First-principles data

## hcp strontium (10-10) surface, slab thickness = 10.8 Å
r²SCAN+D4 results
work function: 2.56 eV
observed: Sr (fcc, Fm-3m): work function 2.74 eV (photoelectric)

## hcp elemental silver (0001) surface in P63/mmc, hexagonal, slab thickness = 19.1 Å
DFT-r2SCAN results
work function: 4.35 eV
observed: Ag (phase not stated): work function 4.6 eV (polycrystal, Richardson value with fitted prefactor, thermionic emission)

## B1 lead(II) sulfide (110) surface, slab thickness = 6.4 Å
DFT-HSE06 results
work function: 4.41 eV
observed: PbS (Fm-3m): work function 4.8 eV

## Si4TiZr (010) surface in Amm2, orthorhombic, slab thickness = 5.4 Å
DFT-PBEsol results
work function: 4.44 eV

## fluorite-type Al2Cu (110) surface, slab thickness = 4.0 Å
DFT-PBEsol results
work function: 4.49 eV

## N2NbTa (11-20) surface in P-6m2, hexagonal, slab thickness = 4.4 Å
DFT-PBE results
work function: 4.09 eV

## CsCl-type CuY (110) surface, slab thickness = 9.7 Å
DFT-r2SCAN results
work function: 3.23 eV

## MoN2Zr (11-20) surface in P-6m2, hexagonal, slab thickness = 7.3 Å
revPBE results
work function: 2.31 eV

## Sb4S3Te3, Pb substituting for Sb (site 2 of 2) in a sheet, 1 in 8
SCAN results
remark: doubtful
work function: 5.63 eV

## PdSe5Ta2 in Cmcm, orthorhombic, nanosheet, 2 ML
optB88-vdW results
work function: 5.19 eV

## Nb2CS2, P substituting for S in a sheet, 7.14% P
DFT-r2SCAN results
remark: doubtful
work function: 5.78 eV

## NbPSe (100) surface in Immm, orthorhombic, slab thickness = 5.1 Å
DFT-PBEsol results
work function: 4.55 eV

## N2VW (100) surface in Imm2, orthorhombic, slab thickness = 8.4 Å
DFT-r2SCAN results
work function: 4.58 eV

## ZrTaC2 in P4/mmm, (110) surface, 4.6 Å film
DFT-PBE results
work function: 3.08 eV

## CoNi2Al3 in P-3m1, (10-10) surface, 3.5 Å film
DFT-r2SCAN results
work function: 4.23 eV

## zirconium dodecaboride (001) surface in Fm-3m, cubic, slab thickness = 3.7 Å
DFT-PBE results
work function: 5.91 eV

## NbSi4Ti (010) surface in Amm2, orthorhombic, slab thickness = 7.1 Å
DFT-PBE results
work function: 4.56 eV

## eta-Hf3N2 in R-3m, (11-20) surface, 11.2 Å film
DFT-r2SCAN results
work function: 3.14 eV

## CoSiV (010) surface in Pnma, orthorhombic, slab thickness = 5.3 Å
DFT-r2SCAN results
work function: 4.74 eV

## CoFe3NiPd (010) surface in Cm, monoclinic, slab thickness = 3.6 Å
DFT-PBEsol results
work function: 4.74 eV

## FeTi, (110) thin film, ca. 12 Å thick, outermost iron exchanged for ruthenium
DFT-PBEsol results
work function: 4.79 eV

## pyrite-type platinum diantimonide (111) surface in Pa-3, cubic, slab thickness = 11.2 Å
DFT-r2SCAN results
remark: doubtful: the cells may differ in a second way, such as a distortion that only some of them made, so their differences needn't come from the stated change
work function: 4.58 eV

## L10 FeNi (110) surface in P4/mmm, tetragonal, slab thickness = 8.7 Å
DFT-PBEsol results
work function: 4.70 eV

## GePt2Si (010) surface in Pmc21, orthorhombic, slab thickness = 18.0 Å
DFT-r2SCAN results
work function: 4.67 eV

## Ni3PdSi4 (010) surface in P21/m, monoclinic, slab thickness = 8.5 Å
DFT-r2SCAN results
work function: 4.80 eV

## Mg2AgZn in Fm-3m, (110) surface, 7.0 Å film
DFT-r2SCAN results
work function: 4.05 eV

## GeSiW (010) surface in Cmmm, orthorhombic, slab thickness = 8.1 Å
DFT-r2SCAN results
work function: 4.45 eV

## FeSbV (110) surface in F-43m, cubic, slab thickness = 10.1 Å
DFT-PBEsol results
remark: doubtful
work function: 4.33 eV

## Ag2BiInLi4 (11-20) surface in R3m, rhombohedral, slab thickness = 11.6 Å
DFT-PBEsol results
work function: 3.82 eV

## Ga2TeSe, neutral Ga vacancy (site 2 of 6) in a sheet, 36-atom cell
revPBE results
work function: 5.11 eV

## CuAl2-type AgIn2 (101) surface, slab thickness = 6.5 Å
revPBE results
work function: 3.87 eV

## rock-salt TiN in Fm-3m, (001) surface, 8.5 Å film
DFT-PBE results
work function: 2.79 eV
observed: TiN (Fm-3m): work function 4.5 eV (approximate value)